DFT results

B2GP-PLYP-D3(BJ)//ωB97X-D3(BJ) run on gaseous Mo(NtBu)Me⁻, triplet, anion of: (tert-butylimido)(methyl)molybdenum (remark: the singlet is spin-contaminated, so the true gap is probably about twice this; spin-contaminated) finished: electronic energy of the singlet relative to the triplet = 0.19 eV
PBE0-D3(BJ)//ωB97X-D3(BJ) run on gaseous WO(OH)⁻, triplet, anion of: hydroxooxotungsten (remark: the singlet is spin-contaminated, so the true gap is probably about twice this; a ground state's spin is unsure) finished: electronic energy of the singlet relative to the triplet = 0.26 eV
PBE0-D3(BJ)//ωB97X-D3(BJ) run on gaseous MoCl(CO)2⁺, triplet, cation of: dicarbonylchloromolybdenum (remark: the singlet is spin-contaminated, so the true gap is probably about twice this; a ground state's spin is unsure) finished: electronic energy of the singlet relative to the triplet = 0.27 eV
PBE0-D3(BJ)//ωB97X-D3(BJ) run on gaseous B(CF3)2⁻, triplet, anion of: bis(trifluoromethyl)boron (remark: a ground state's spin is unsure) finished: electronic energy of the singlet relative to the triplet = 0.16 eV